Computed values

- rearranged form of amorphous Si3N4 with NH2 and NH, then modified (added HCl: 5.2 per nm²), recoil ejection of NH4 from the surface, kick along the outward normal to the group NH4 as a whole, which has no covalent bonds to the surface and whose N lies 1.01 Å below the highest atom, 1.16 nm² cell at 0 K: r²SCAN (remark: not checked against measurements; it's an ion on the surface but leaves neutral, so this includes moving an electron; a learned potential made the glass) neutral NH4 removal energy at frozen geometry 5.45 eV